{"compound": "lead monosulfide", "space_group": "Cmcm", "system": "scheme: MBD-FI, parts: layers", "method": "HSE06 without dispersion (on r2SCAN+rVV10's structures)", "exfoliation energy per unit area from dispersion-uncorrected HSE06 [meV/Å²]": 4.5}